hexagonal La2O3, Si substituting for La adjacent to Sr substituting for La, charge +1, spin 1/2, about C1 symmetry, nucleus: La with 7 O at 2.33 to 2.69 Å, 2.61 Å from the atom with the most spin; PBEsol on HSE06 geometries (remark: a lower, rearranged state exists; the isotropic part lacks core polarization); isotropic ¹³⁹La hyperfine coupling a -16.4 MHz; axial ¹³⁹La hyperfine coupling b (A∥ = a + 2b) 28.8 MHz